DFT results

Ni3AgSn2Bi in Cm was studied in r2SCAN+rVV10, where its density of states within about 0.2 eV of the Fermi level equals 0.512 states/eV per atom.